crystal  symmetry  case  functional  remark  result
Al<sub>2</sub>Ti  No. 65  O<sub>i</sub> defect, axes labelled so that a is shorter than b  PBEsol + defect scattering theory  not checked against measurements  orientationally averaged specific residual resistivity (dilute limit) 18.5 μΩ cm per at.%
(2×1) Si(100) with H on every dimer atom, one each  -  etch step (*Si)2(*SiH)SiH + HF(g) + H2O(g) → (*Si)2(*SiH)SiF + H2(g) + H2O(g) (HF replacing H, with H2O as the proton's relay), simulation cell with a 1.18 nm² cross-section parallel to the surface  transition-state theory on ωB97M-V//r2SCAN+rVV10  r2SCAN+rVV10 missed its lab check on barriers  log10 of the unimolecular rate constant in s⁻¹ at 25 °C, adsorbed state to transition state -9.9; log10 of the unimolecular rate constant in s⁻¹ at 250 °C, adsorbed state to transition state -0.6; log10 of the unimolecular rate constant in s⁻¹ at 600 °C, adsorbed state to transition state 4.3
amorphous indium gallium zinc oxide with an atomic ratio of In:Ga:Zn = 2:1:2  -  O atom (bonded to 1 Ga and 3 Zn at 1.86 to 2.15 Å), pristine, quenched model 4  LAK on r2SCAN geometries  such values missed their lab check; a learned potential made the glass  oxygen-17 quadrupolar coupling C_Q 2.88 MHz
orthorhombic-phase Hf<sub>0.5</sub>Zr<sub>0.5</sub>O<sub>2</sub> layer contacted on both sides by W(001), with oxygen added at 6.0 atoms nm⁻²  -  O atom (bonded to 1 W at 1.85 Å and 1 Hf at 1.95 Å with an angle of 127°; 2.7 Å from the defect's centre; 1.5 Å into the orthorhombic Hf0.5Zr0.5O2 from the electrode's outer plane that the polarization points away from) at F on O's site (1.9 Å into the orthorhombic Hf0.5Zr0.5O2 from the electrode's outer plane that the polarization points away from) in a stack  LAK ΔSCF on r2SCAN geometries  atoms' shifts narrowly missed their lab check; one small model of the interface; the stack has a lower, rebuilt form; the oxide's binding energies are probably too high  O 1s CEBE (zero at E<sub>F</sub>, scale calibrated to one measured line) 530.28 eV
LaPd<sub>2</sub>Si<sub>2</sub>  No. 139  DFT-r2SCAN optimised crystal structure  HSE06  -  (ρ₀λ)_a, constant mean free path 15.6 ×10⁻¹⁶ Ω m²; c-axis ρ₀λ figure of merit in the constant-mean-free-path approximation 8.57 ×10⁻¹⁶ Ω m²; product of bulk resistivity and electron mean free path ρ<sub>0λ</sub> (constant λ, conductivity averaged over directions) 12.3 ×10⁻¹⁶ Ω m²
an isolated pair of neutral Mg and Cl atoms  -  lowest electronic state found  scalar-relativistic r2SCAN  -  E<sub>HOMO</sub> at R = 0.4 Å -6.22 eV; E<sub>HOMO</sub> at R = 0.45 Å -4.41 eV; E<sub>HOMO</sub> at R = 0.5 Å -4.36 eV; E<sub>HOMO</sub> at R = 0.6 Å -4.22 eV; E<sub>HOMO</sub> at R = 0.7 Å -3.77 eV; E<sub>HOMO</sub> at R = 0.8 Å -3.39 eV
reaction CrF(g) → Cr(g) + F(g)  -  -  PBE0-D3(BJ)//ωB97X-D3(BJ)  not checked against measurements  ΔE<sub>diss</sub>(0 K) 4.76 eV
Ca-substituted perovskite SrTiO<sub>3</sub> (4 Ca on Sr sites per 8 formula units)  -  one quasi-random cell, (001) film at 0% biaxial strain, space group Pm, pseudocubic axes a ≤ b, single domain at 0 K and fixed strain  LDA  the same calculation in r2SCAN+rVV10 missed its lab check; the perovskite cell's tilts and polarity may come from its cation order; for one orientation of the dopants; the cell is polar, so this may be a frozen ferroelectric's response; omits the quantum motion that keeps real SrTiO3 non-polar  out-of-plane dielectric constant between fields of ±1 MV/cm 120; field-induced polarization perpendicular to the film at 1 MV/cm 10.52 μC cm⁻²; stored energy density U (E = 1 MV/cm, out of plane) 5.07 J/cm³
pristine NiAl(110)  -  surface Ni atom (bonded to 6 Al and 3 Ni, and to C of the adsorbate; 0.1 Å below the adsorbate-free surface's top heavy atom; one of 2 alike) beside reacted CF (split into C (on Al and Ni) and F (on Al)), adsorption density 1.08 nm⁻²  RPBE ΔSCF on r2SCAN+rVV10 geometries  its lab check passed, but had no case like this; other products may be lower  nickel 2p3/2 electron binding energy below the Fermi level after calibration against a single experimental peak 853.05 eV; ΔBE(Ni 2p3/2) vs. the substrate peak 0.17 eV
reaction of adsorbed Al(CH₃)₂ with adsorbed TiI₄ to give adsorbed Al(CH₃)₂I and adsorbed TiI₃ on Al-terminated γ-TiAl(110)  -  -  r2SCAN+rVV10//rev-vdW-DF2  the same calculation in rev-vdW-DF2 missed its lab check; the energy of spin polarization is rev-vdW-DF2's; an adsorbed state has a lower form, perhaps behind a barrier; a lower minimum lies just before the saddle; no saddle, and the path may rise further; the slab's lower magnetic state isn't used; a reactant or product has no intact minimum; the top lies below the separated reactants or products  energy barrier of the proposed pathway from the isolated adsorbed reactants -1.93 eV
clean Ru(0001) compared with amorphous HfO<sub>2</sub> with an OH density of 6.7 nm⁻²  -  initial uptake of bis(ethylcyclopentadienyl)ruthenium after the inhibitor (dimethylamino)trimethylsilane (100 Pa; a layer with a one-molecule gap in each cell wherever it stays), precursor partial pressure 10 Pa  transition-state theory on rev-vdW-DF2//r2SCAN+rVV10 (no better than guessing on published processes)  this method missed its lab check on sticking probabilities; first steps on ideal surfaces, not a film's selectivity; one patch of a glass that a learned potential made; this approach missed its lab check on selectivity; uptake on HfO2 is rough; uptake on Ru(0001) may be too high  base-10 logarithm of the uptake rate on Ru(0001) relative to HfO<sub>2</sub> at 150 °C 24.2; base-10 logarithm of the uptake rate on Ru(0001) relative to HfO<sub>2</sub> at 250 °C 20.7
(101)-oriented α-cristobalite SiO<sub>2</sub> with a single-silanol surface concentration of 4.9 × 10¹⁴ cm⁻²  -  N atom (in a molecule with no bond to the surface; bonded to 2 H and N; accepting an H bond from O; one of 2 alike) of intact adsorbed N2H4, adsorption density 0.61 nm⁻²  PBEsol ΔSCF on r2SCAN+rVV10 geometries  its lab check passed, but had no case like this  nitrogen 1s ionisation energy referred to the adsorbate-free surface's vacuum level after calibration against a single measured line 406.75 eV